First-principles data

Calculations on YVPd6 (P4/mmm, tetragonal) with r2SCAN yield an average volume of yttrium atoms by Bader partitioning of 13.0 Å^3, an average volume of vanadium atoms by Bader partitioning of 10.3 Å^3 and an average volume of palladium atoms by Bader partitioning of 17.2 Å^3.
Calculations on K3Ag2PbF9 (P-3m1, trigonal) with r2SCAN yield an average volume of potassium atoms by Bader partitioning of 21.7 Å^3, an average volume of silver atoms by Bader partitioning of 15.8 Å^3, an average volume of lead atoms by Bader partitioning of 17.2 Å^3 and an average volume of fluorine atoms by Bader partitioning of 16.7 Å^3.